First-principles data

## NbMo₃N₂ (P4mm, no. 99)
DFT-PBEsol results
formation energy: -0.6 eV/atom

## Mg₄Zr₁₅O₃₄ (P1̄, no. 2)
DFT (r2SCAN) results
density: 5.43 g/cm³
energy above competing phases: 68 meV/atom
cohesive energy: 7.11 eV/atom

## CsB₂PO₆ (Pna2₁, no. 33)
hybrid DFT (HSE06) results
calculated band gap: 7.0 eV

## K2SiS4 (C2/m)
DFT (r2SCAN) results
density: 2.07 g/cm³
energy above competing phases: 6 meV/atom
cohesive energy: 3.71 eV/atom